Task: estimate the PET-OMAD-S (machine-learned potential) result for Rb4AgInH8 (Cmmm).
Answer: shear modulus (VRH average) 6.15 GPa, polycrystalline Young's modulus (Hill) 15.69 GPa, ν_VRH 0.275, longitudinal wave velocity of the polycrystalline aggregate 2.526 km s⁻¹, aggregate shear-wave velocity VS 1.407 km s⁻¹ and Debye temperature from elastic constants 166.8 K

Task: estimate the r2SCAN meta-GGA result for orthorhombic HfNbTi2O8 (Cmm2) (remark: doubtful).
Answer: electronic DOS in a window of about ±0.4 eV centered on the Fermi energy 0.293 states/eV per atom and spin polarisation in the vicinity of the Fermi level 71.54 %

Task: estimate the GFN1-xTB (tight binding) result for rhombohedral ordered Sn0.2Si0.3Ge0.5 (R3m) (uniaxial ε_[0001] = +1.5%, ε⊥ = 0).
Answer: total energy per atom referenced to zero strain 2.157 meV per atom and uniaxial stress σ (positive in tension) 1.805 GPa

Q: What does MACE-MPA-0 (machine-learned potential) give for tetragonal BiScO3 (bismuth scandate) (P4mm) (under 12 GPa)?
A: The lowest zone-center optical phonon frequency (negative if imaginary) is -113.8 cm⁻¹.